According to r2SCAN meta-GGA, the fcc Al Σ19(331)[11̄0] STGB containing a solute Ti atom (solute concentration at the boundary of 1 atom/0.87 nm²) (remark: this method missed its lab check; may depend on the cell's size) has a lowest segregation energy, referenced to a substitutional site in bulk Al (negative values favour segregation) of -0.08 eV.